| formula | space group | system | theory | remark | result |
|---|---|---|---|---|---|
| Br-Si(100)(2×1) with one Si-Br bond on each dimer atom | - | one impact of a neutral 35 eV Ar atom, incident along the normal, aimed at a point 0.1 Å from the highest Si atom, on a line that passes 0.77 Å from Br 2.1 Å above the top and 0.10 Å from Si at the top, slab at 0 K | r2SCAN molecular dynamics | not checked against measurements; one trajectory, not a mean | final kinetic energy of the scattered Ar atom 4.79 eV; E_f/E_i of the scattered Ar 13.7 %; θ_f (scattered Ar, from normal) 38 degrees; angle through which the reflected Ar projectile is deflected from its original direction 142 degrees |
| reactant complex of the gas-phase reaction HfCp2Cl2 + Si(OH)(CH3)(OSiH3)2 → Hf(OSi(CH3)(OSiH3)2)Cp2Cl + HCl | - | singlet; second reactant: a molecular model of a silanol beside a methyl; surface modeled: a low-k organosilicate | PW6B95-D3(BJ)//ωB97X-D3(BJ) | not checked against measurements | relative enthalpy ΔH at 298 K (isolated reactants taken as zero) -44.9 kJ/mol |
| bare Mo(110) | - | reaction [C5H4N]* + Ru(tmm)(CO)3 → [C5H4N]Ru(tmm)(CO)2* + CO (Ru(tmm)(CO)3 = tricarbonyl(trimethylenemethane)ruthenium) at a full inhibitor layer of pyridine (bound by pyridine → C5H4N* + ½ H2; 4.6 per nm²), 1.54 nm² cell | optB88-vdW//r2SCAN+rVV10 | not checked against measurements; from a constrained structure, not a true saddle | transition-state energy referenced to the reactants at infinite separation 4.32 eV; reaction barrier from the adsorbed state 4.94 eV |
| otherwise H-covered Ge(110) | - | band of the As-H stretch of AsH2 bonded to Ge (2 modes per cell) at the reacting site after the step AsH3(g) → AsH2* + H* (at two bonded surface atoms (bare Ge and bare Ge)), 1.4 nm² cell | rev-vdW-DF2 | the product may have lower forms | intensity-weighted average harmonic wavenumber 2107 1/cm |
| NiAl (nickel monoaluminide) | Pm-3m | vacancy-mediated migration of tantalum, occupying the Ni lattice site, associated with a missing Ni atom | r2SCAN | - | QTAIM (Bader) net atomic charge of Ta at the saddle point -1.47 e; m_Ta at the TS 0.27 Bohr magnetons; relaxation volume ΔV_rel at the transition state 16.2 Å³; d_min(Ta-Al) at the TS 2.59 Å; d_min(Ta-Ni) at the TS 2.76 Å |
| In3 Ni2 | P-3m1 | - | TASK | not checked against measurements | G/A (ballistic) across (0001) 0.422 ×10¹⁵ S/m²; G/A (ballistic) across (10-10) 0.544 ×10¹⁵ S/m²; G/A (ballistic) across (11-20) 0.532 ×10¹⁵ S/m²; G/A (ballistic) across (10-11) 0.517 ×10¹⁵ S/m²; direction-averaged specific Sharvin conductance 0.507 ×10¹⁵ S/m² |
| 2H-MoSe2 (P63/mmc) with 6.25% of the Se atoms replaced by Cl (2.0×10²¹ cm⁻³) | - | non-SOC calculation, bulk layered phase, ordered array of charge-neutral dopants, undoped lattice constants from r2SCAN+rVV10 | LAK on r2SCAN+rVV10 geometries | not checked against measurements | theoretical energy gap of the pure host crystal 1.062 eV |
| InGaZnO4 in the amorphous phase | - | Ga atom (bonded to 5 O at 1.83 to 2.11 Å), melt-quench model no. 6, without defects | HSE06 on r2SCAN geometries | such values missed their lab check; a learned potential made the glass | ⁷¹Ga quadrupole coupling constant (C_Q) -26.6 MHz |
| reaction Ru(cymene)(chd)* + O* → Ru(cyclo[C(CH(CH2)(CH3))CHCHC(CH3)CHCH])(chd)* + OH* on Ru(10-15) | - | chd: 1,3-cyclohexadiene, cymene: p-cymene | harmonic transition-state theory on RPBE//rev-vdW-DF2 | close to its periodic image, so may depend on the cell's size; the barrier may be far too high, as the path may not begin at the reactant's lowest pose | log10 of the forward rate constant in site⁻¹ s⁻¹ at 200 °C and unit coverages -9.6; log10 of the forward rate constant in site⁻¹ s⁻¹ at 300 °C and unit coverages -5.7; log10 of the forward rate constant in site⁻¹ s⁻¹ at 400 °C and unit coverages -2.9; log10 of the backward rate constant in site⁻¹ s⁻¹ at 300 °C and unit coverages -0.2 |
| nitrogen incorporated in place of oxygen in an amorphous In-Zn-O network (In-to-Zn ratio of 1 to 3) | - | - | HISS | a learned potential made the glass; not checked against measurements, and a related check on crystals missed; the sites that gave a value needn't be typical | std. dev. of ΔE_r among sites (O vacancy filling, reactant ½N2, charge state 0 to -1, Fermi level at the CB minimum) 0.57 eV; std. dev. of ΔE_r among sites (O vacancy filling, reactant ½N2, charge state +2 to -1, Fermi level at the CB minimum) 0.80 eV |
| N on O's site in amorphous In-Ga-Zn oxide (In:Ga:Zn = 2:1:1) | - | at an O site originally bonded to Zn at 1.98 Å, In at 2.07 Å, In at 2.15 Å, In at 2.28 Å | DD-PBE0 | a learned potential made the glass; not checked against measurements, and a related check on crystals missed; one site in one model | (+/-) defect level below the bottom of the conduction band 0.96 eV; (+/-) defect level above the top of the valence band 2.14 eV |
| the aqueous conversion of [VO2(H3PO4)(H2O)3]⁺ (octahedral, singlet, ligand bound by 1 phosphoryl O, protonated at phosphoryl O ×3) to [VO(H2PO4)(OH)(H2O)3]⁺ (octahedral, singlet, ligand bound by 1 phosphoryl O, protonated at phosphoryl O ×2) | - | balanced by liquid water; ligand, in any protonation state: phosphate | ωB97M-V/SMD//B3LYP-D4 with 12 explicit outer waters and a learned potential's vibrations | not checked against measurements; unsure by about 10 kJ/mol; a species often fell apart among outer waters | Gibbs energy change under standard-state conditions at 25 °C 1.0 kJ/mol |
| Ir(111) surface with a 1/4 ML (2×2) oxygen overlayer in fcc hollow sites | - | Ga atom (in CH3Ga; bonded to C, and to 3 Ir of the surface) of reacted GaMe3 (split into CH3Ga (on Ir) and 2 × CH3 (on Ir)), 0.98 nm⁻² coverage | RPBE ΔSCF on r2SCAN+rVV10 geometries | its lab check passed, but had no case like this; its calibration, in a metal, may not carry over; other products may be lower | Ga 2p3/2 BE (vs. E_F, one-point calibration to experiment) 1116.43 eV |
| gaseous Htfac | - | name: trifluoroacetylacetone (enol) | PBE0-D3(BJ)//ωB97X-D3(BJ) | not checked against measurements | adiabatic IP (cation undergoes rearrangement) 9.27 eV; electron affinity at the fixed neutral geometry 0.33 eV; vertical electron detachment energy of the anion 1.28 eV |
| the reaction Co(CH2CHCH2)(CO)3(g) + 2/3 Si3H8(g) → CoSi2(s) + 1/2 C2H4(g) + C2H2(g) + 3 CO(g) + 19/6 H2(g) | - | - | RPBE//rev-vdW-DF2 | this method missed its lab check, putting depositions too far uphill | ΔE_el for the reaction 2.89 eV; thermodynamic driving force as ΔG of reaction at 200 °C, each gas at 1 bar -1.17 eV; thermodynamic driving force as ΔG of reaction at 300 °C, each gas at 1 bar -1.91 eV; thermodynamic driving force as ΔG of reaction at 400 °C, each gas at 1 bar -2.66 eV |
| bare (0001) surface of α-Al2O3 | - | surface O atom (bonded to H and 3 Al; donating an H bond to O; 0.1 Å below the adsorbate-free surface's top heavy atom) beside reacted acetylacetone (enol) (split into C5H7O2 (on Al) and H (on O)), 0.73 nm⁻² coverage | PBEsol ΔSCF on r2SCAN+rVV10 geometries | other products may be lower | binding energy E_b of the oxygen 1s level with respect to the vacuum level of the surface without adsorbates (calibrated to one measured line) 537.93 eV; O 1s relative binding energy (substrate line set to zero) 2.47 eV |